Calculated properties

rev-vdW-DF2 run on adsorbed CH3CH on Hf/N-terminated HfN(100) (remark: this method missed its lab check) finished: formation energy relative to CH4(g) and H2(g) = 1.85 eV
r2SCAN+rVV10 run on α-cristobalite SiO2(101) with single silanols (one OH per surface Si) at 4.9 per nm², reaction O-Ru(C5H5)* + H2O → O-Ru(OH)* + CpH (co-reactant's ligand exchange; following O-H* + RuCp2 → O-Ru(C5H5)* + CpH; the grafted Ru is bonded to one O and one OH of the surface), surface cell area 1.63 nm² (remark: the product has a lower form) finished: ΔE_ZPE of the overall reaction, from separated reactants to separated products = 0.02 eV
r2SCAN+rVV10 run on hydroxyl-terminated α-Al2O3(0001) at a bridging OH coverage of 15.3 nm⁻², Cl atom (in ClHSi; bonded to Si; accepting an H bond from O) of the adsorbed product of the step O-H* + O-SiHCl2* → (O)2SiHCl* + HCl (earlier: SiHCl3 binds at O-H and loses Cl as HCl), at a coverage of 0.73/nm² (remark: the product may have lower forms) finished: length of the Cl–Si bond = 2.19 Å, acceptor···H separation in the H bond accepted from O–H = 2.10 Å, perpendicular height above the outermost heavy atom of the adsorbate-free substrate = 2.5 Å
r2SCAN on HSE06 geometries run on m-ZrO2, carbon atom occupying an oxygen lattice site complexed with a scandium atom occupying a zirconium lattice site, charge 0, spin 1/2, on the O site with 3 Zr at a mean 2.09 Å, about C1 symmetry, nucleus: Zr with 6 O at 2.11 to 2.29 Å and 1 C at 2.22 Å, 2.22 Å from the atom with the most spin (remark: this charge is never the stable one; the isotropic part lacks core polarization; in a test radical the isotropic part was over 25% off the all-electron value) finished: ⁹¹Zr anisotropic hyperfine coupling constant b (A∥ = a + 2b) = -3.76 MHz
PBEsol on HSE06 geometries run on zinc-blende SiGe (F-43m), Ir on Si's site, an ordered alloy, charge 0, spin 1/2, about C3v symmetry, nucleus: Ir with 4 Ge at 2.38 to 2.39 Å, part of the defect and with the most spin finished: site spin magnetisation (Voronoi-cell integration) = 0.157 electrons
DFT-LDA run on single layer of NbOI2-type ZrOF2, polar initial guess, then relaxed (remark: not checked against measurements; it has no polar well) finished: vacuum-aligned VBM (upper-side vacuum) = -7.053 eV, conduction band edge with respect to the vacuum level above the slab = -3.692 eV
PBEsol (partly with r2SCAN force constants) + T-matrix and Boltzmann transport run on wurtzite BeO (P63mc), interstitial N, charge -1, no free-carrier scattering, 1e20 defects/cm³, 300 K, relaxation-time approximation (remark: the same calculation in r2SCAN missed its lab check on dopants that give free carriers; the defect's scattering is probably a little low) finished: phonon frequency at 50% cumulative lattice thermal conductivity = 8.5 THz, phonon mean free path Λ corresponding to a normalized cumulative thermal conductivity of 50% = 41 nm
rev-vdW-DF2 run on HCOOH* → CHOH* + O* on Ru(0001) at a p-cymene precoverage of 0.6 nm⁻², 1.59 nm² cell, cymene: p-cymene (remark: this method missed its lab check on clean surfaces' barriers; the clean surface's cell may differ in width) finished: ΔΔE_TS (covered − clean, each vs. gas phase) = -0.03 eV
LAK on r2SCAN geometries run on gallium zinc oxide (amorphous, 5 Ga per 1 Zn), O atom (bonded to 2 Ga and 1 Zn; 3.56 Å from the defect) at an O vacancy holding one H (charge +1; as H on metal; the missing O was bonded to 3 Ga; nearest metals Ga at 1.9 Å, Ga at 2.0 Å, Ga at 2.3 Å, Ga at 3.4 Å and Ga at 3.4 Å) (remark: such values missed their lab check; a learned potential made the glass) finished: ¹⁷O quadrupole coupling constant (C_Q) = 3.67 MHz
HSE run on interstitial hydrogen in amorphous indium gallium zinc oxide (In:Ga:Zn = 3:1:1) (remark: a learned potential made the glass; the activation energy is too high, to judge by measurements) finished: sample-to-sample standard deviation of the long-range migration barrier out of the deepest site, charge state +1 = 0.12 eV
rev-vdW-DF2 run on bare NiAl(110), ordered monolayer of the phosphonic acid C12H24F3O3P (R-PO(OH)2 → RPO3H* + ½ H2, R = 12,12,12-trifluorododecyl), 2.89 molecules per nm², 1 per cell finished: number of gauche defects in the chains = 0 per cell, mean molecule–substrate bond count = 2 per molecule, average O–Al bond length (molecule–surface) = 1.89 Å
r2SCAN on HSE06 geometries run on c-BN, silicon atom occupying a boron lattice site complexed with a silicon atom occupying a boron lattice site, charge +1, spin 1/2, about C2v symmetry, nucleus: N with 2 B at 1.52 Å and 2 Si at 1.71 Å, 1.71 Å from the atom with the most spin (remark: in a test radical the isotropic part was over 25% off the all-electron value) finished: isotropic ¹⁴N hfcc = 42.2 MHz, nitrogen-14 anisotropic hyperfine parameter (A∥ − a)/2 = 4.41 MHz